With r2SCAN+rVV10, we obtain for tetragonal (P42/nmc) HfO2 with La on 12.5% of the cation sites and F on 6.25% of the anion sites (stress-free, one quasi-random Hf28La4O60F4 cell) (remark: the tetragonal cell is distorted, and is tetragonal only on average) a mean bond distance of F to its bonded neighbours of 2.251 Å.